Calculated properties

formula	space group	functional	net spin moment [Bohr magnetons per atom]
LaMn4O(BO3)3	Cm	r2SCAN+U	0.00